Compound  Case  Method  Remark  Log10 of the defect's own diffusion coefficient in cm²/s at 300 °C (along [-110])  Log10 of the surface mass-transport diffusivity δD in cm³/s at 100 °C (along [-110], stoichiometric crystal)  Log10 of the surface mass-transport diffusivity δD in cm³/s at 300 °C (along [-110], stoichiometric crystal)  Log10 of the surface mass-transport diffusivity δD in cm³/s at 400 °C (along [-110], stoichiometric crystal)
Au vacancy on Al/Au-terminated fluorite AuAl2(110)  ideal cut  r²SCAN + transition-state theory with r²SCAN vibrations  this method missed its lab check on pure metals' adatoms; its lowest form is Al vacancy plus Al on Au's site; a lower path may exist; may depend on the cell's size; this ideal face wouldn't be stable in equilibrium  -11.1  -38.8  -28.4  -25.5